compound & system & method & remark & C_Q (e²qQ/h) of ¹⁷O [MHz] & η (EFG) \\
\hline
amorphous InGaZnO4 & O atom (neighbours Zn at 1.90 Å (which has 3 O), Zn at 2.00 Å (4 O), In at 2.17 Å (5 O); 2.03 Å from the defect) at an O vacancy (charge +2; the missing O was bonded to 1 In and 3 Zn; nearest metals Zn at 2.2 Å, In at 2.2 Å, Zn at 2.4 Å, Zn at 2.5 Å and Zn at 3.3 Å) & r²SCAN & such values missed their lab check; a learned potential made the glass & 2.30 & 0.73 \\